* 2H-aluminium nitride, Zn on the Al site neighboring C on the N site, charge -1, spin 1/2, about C3v symmetry, nucleus: N with 3 Al at 1.85 to 1.86 Å and 1 Zn at 2.00 Å, 3.3 Å from the atom with the most spin, mean of 3 alike: HSE06 hybrid DFT principal ¹⁴N hyperfine value (smallest in size) 2.41 MHz, principal ¹⁴N hyperfine value (middle in size) 2.43 MHz, principal ¹⁴N hyperfine value (largest in size) 9.32 MHz, core-polarization part of the isotropic ¹⁴N hyperfine coupling -2.13 MHz